Simulation summary

Sn3N4 [R-3m] / BEEF-vdW / mean atomic volume 14 Å³ per atom
FrCsTiCl<sub>6</sub> [F-43m, No. 216] / optB86b-vdW (remark: doubtful) / directional harmonic mean hole mass ⟨1/m<sub>h</sub>*⟩⁻¹ 2.117 m_0
Ra<sub>2</sub>SeF<sub>2</sub> [I4/mmm, No. 139] / hybrid DFT (HSE06) / highest Γ-point phonon frequency of the simulation cell 280.3 cm⁻¹
CaAgSeCl [R-3m], +3% biaxial strain in the (0001) plane, other dimensions held / mBJ / calculated lowest direct bandgap 2.808 eV